| Compound | Space group | Theory | Field gradient Vzz (Si) [×10²¹ V/m²] | Field gradient's asymmetry (Si) | Field gradient Vzz (C) [×10²¹ V/m²] | Field gradient's asymmetry (C) | Field gradient Vzz (Sb) [×10²¹ V/m²] | Field gradient's asymmetry (Sb) |
|---|---|---|---|---|---|---|---|---|
| Y₄SiCSb | #63 | r2SCAN | -2.20 | 0.04 | 0.98 | 0.02 | -10.0 | 0.13 |